First-principles data

Task: estimate the r2SCAN result for a vanadium-for-Ti substitution in Al₁₆Ir₇Ti₆ (space group Fm3̄m, #225) (site fraction 1/6).
Answer: density of states within about 0.4 eV of the Fermi energy 0.413 states/eV per atom

Q: What does HSE06+D3(BJ) give for a sheet of HfVS2Se2 (space group Pm) (1 layer) (remark: doubtful: it includes the strain energy of another functional's geometry)?
A: The formation energy from the elements is -1.14 eV per atom.

Q: What does HSE06 give for the (1 1 0) C₃Hf₄N surface (space group P4/mmm, #123) (6.9-Å-thick slab)?
A: The density of states within about 0.2 eV of the Fermi energy is 0.141 states/eV per atom.

Q: What does BEEF-vdW give for the (112̄0) LaMgPd₄Sc₂ surface (space group R3̄m, #166) (11.4-Å-thick slab) (remark: doubtful: it includes the strain energy of another functional's geometry)?
A: The surface energy γ is 1.13 J/m2.

Task: estimate the r2SCAN+rVV10 result for the Ru(Mo) defect in ε-molybdic oxide (site fraction 1/8).
Answer: total spin magnetic moment of the cell 2 Bohr magnetons

Task: estimate the PBEsol result for the Te(As) defect (next to 4 Ga) in ordered Ga₁.₅Al₀.₅NAs (space group P3m1, #156) (doped with 25% tellurium).
Answer: mean dopant–neighbour distance over the 4 closest atoms 3.211 Å and relative change in volume per atom 3.448 %

Task: estimate the LDA result for the Cd(Ta) defect in α-tantalum hemicarbide (space group P3̄m1, #164) (site fraction 1/18).
Answer: density of states within about 0.4 eV of the Fermi energy 0.330 states/eV per atom

Q: What does HSE06 give for Ge₂NbO₆Y (space group Amm2, #38)?
A: The formation energy from the elements is -2.25 eV per atom.

Task: estimate the optB86b-vdW result for the (112̄0) Al₂As₅BGa₂ surface (space group R3m, #160) (7.8-Å-thick slab).
Answer: calculated minimum direct energy gap 1.138 eV

Q: What does PBEsol give for the (0 1 0) Ga₅NiSc₆ surface (space group Cmmm, #65) (20.8-Å-thick slab) (remark: doubtful: the result may have an error that comes from the set-up or the analysis)?
A: The work function φ is 3.87 eV.

Q: What does r2SCAN give for the (1 0 0) CrRh₃ surface (space group I4/mmm, #139) (5.6-Å-thick slab) (remark: doubtful)?
A: The work function φ is 4.73 eV.

Task: estimate the vdW-DF3-opt2 result for Cu₂In₄Sr₃ (space group C2/m, #12) (remark: doubtful: it includes the strain energy of another functional's geometry).
Answer: formation energy from the elements -0.35 eV per atom

Task: estimate the HSE06 result for the Nb(Ta) defect in Ba₃O₁₂Ta₄ (space group Im3̄m, #229) (site fraction 1/8).
Answer: substitution energy E_sub 0.35 eV

Task: estimate the r2SCAN result for CCr₂Lu₂Si₂ (space group Fmmm, #69).
Answer: D_calc 8.149 g/cm3, mean nearest-neighbor separation 2.228 Å and average distance from Lu to the nearest atom 2.349 Å

Q: What does r2SCAN+rVV10 give for Pd substituting for Au in Au2Zn3 (space group P-3m1) (1 in 18)?
A: The substitution energy E_sub is -0.42 eV.

Q: What does OFR2 give for the (1 1 0) CuPtTaZn surface (space group F4̄3m, #216) (13.0-Å-thick slab) (remark: doubtful: it includes the strain energy of another functional's geometry)?
A: The surface energy γ is 1.97 J/m2.